Cd(cyanogen)(difluoropyrazine)SiF6 at +2% strain
functional: the DFT code (rVV10)
pore-limiting diameter: 3.54 Å
CO$_2$ binding energy: 36.9 kJ/mol
C$_2$H$_2$ binding energy: 61.0 kJ/mol

Cd(pyrazine)(triazine)NbOF5 at +2% strain
functional: PBE-D4
pore-limiting diameter: 4.28 Å
CO$_2$ binding energy: 39.6 kJ/mol
C$_2$H$_2$ binding energy: 39.4 kJ/mol
Xe binding energy: 35.7 kJ/mol